Calculated properties

formula	system	theory	remark	result
fluorinated (-111) facet of m-HfO2 carrying 18.3 F per nm²	recoil ejection of O from the surface, O atom held by 3 O-Hf bonds to the surface, 1.84 Å below the outermost atom, recoil direction 50° from the outward normal with random open azimuth, 1.31 nm² cell, 0 K	r2SCAN molecular dynamics	not checked against measurements	estimated final outward KE of ejected O following a recoil of 14.48 eV 0.82 eV; estimated final outward KE of ejected O following a recoil of 15.02 eV 1.34 eV; estimated final outward KE of ejected O following a recoil of 17.07 eV 3.06 eV; estimated final outward KE of ejected O following a recoil of 22.03 eV 6.49 eV
bare wz-ZnO(10-10)	recoil ejection of O from the surface, outermost O atom held by 3 O-Zn bonds to the surface, recoil direction 25° from the outward normal with random open azimuth, 1.34 nm² cell, 0 K	r2SCAN molecular dynamics	not checked against measurements	estimated final outward KE of ejected O following a recoil of 7.89 eV 0.18 eV; estimated final outward KE of ejected O following a recoil of 8.324 eV 0.50 eV; estimated final outward KE of ejected O following a recoil of 9.986 eV 1.99 eV